Formula	Space group	Theory	Formation enthalpy [eV/atom]
HfRe2	P6_3/mmc	DFT-PBE	-0.39